r²SCAN gives LaSe2 in Immm (+2.25% biaxial strain in the (010) plane) a longest distance from La to its first shell of neighbours of 3.313 Å and a strain normal to the (010) plane of -1.484 %.

GGA-PBEsol gives ordered Mg<sub>0.5</sub>Hg<sub>0.5</sub>S in Cm, monoclinic an energy of formation of -0.77 eV/atom.

GGA-PBEsol predicts that ordered Cd<sub>0.5</sub>Zn<sub>0.5</sub>S<sub>0.25</sub>Se<sub>0.75</sub> in Amm2, orthorhombic has a bulk modulus of 60 GPa.

HSE gives ordered Rb<sub>0.5</sub>K<sub>0.5</sub>TlCl<sub>2</sub> in P2/m, monoclinic a lattice constant a of 7.980 Å, a lattice constant b of 4.605 Å, a lattice constant c of 7.983 Å, a density of 4.053 g/cm³, a mean distance to the nearest neighbour of 3.239 Å and a β of the conventional cell of 109.4 °.